First-principles data

At the r2SCAN molecular dynamics level, the recoil ejection of O from the surface of fluorinated monoclinic HfO2(001) with 7.6 bridging F per nm² (O recoil of 13.11 eV, one trajectory, polar 25° from the outward normal, azimuth random among open directions, O 0.21 Å below the topmost atom with 2 bonds to surface Hf atoms, 1.06 nm² cell, 0 K) shows a kinetic energy of the O along the normal (at 5.13 fs) of 8.89 eV, a kinetic energy of the O along the normal (at 10.07 fs) of 6.01 eV, a kinetic energy of the O along the normal (at 16.87 fs) of 3.48 eV, a kinetic energy of the O along the normal (at 25.85 fs) of 2.11 eV, a kinetic energy of the O along the normal (at 37.25 fs) of 1.21 eV and a kinetic energy of the O along the normal (at 51.47 fs) of 0.77 eV.